FeAlTiO5 in Cmc21, #36 was studied in r²SCAN+U, where its crystallographic density Dx equals 4.05 g/cm³ and its energy above the convex hull of competing phases equals 37 meV atom⁻¹.